[r²SCAN] orthorhombic GeGa2O4 (space group Ama2): longest distance from Ga to its first shell of neighbours = 1.895 Å
[r²SCAN] orthorhombic InGa6As5Sb2 (space group Imm2): longest distance from Ga to its first shell of neighbours = 2.612 Å
[r²SCAN] orthorhombic Ba2Au4ZnGaIn2 (space group C222): longest distance from Ga to its first shell of neighbours = 2.732 Å
[r²SCAN] orthorhombic GaInNAs (space group Pmn21), (001) biaxial strain, ε = -3%: longest distance from Ga to its first shell of neighbours = 1.928 Å, strain normal to the (001) plane = 3.279 %
[HSE] monoclinic In3GaSeS3 (space group Pm), (001) biaxial strain, ε = -2%: longest distance from Ga to its first shell of neighbours = 2.679 Å, strain normal to the (001) plane = 0.556 %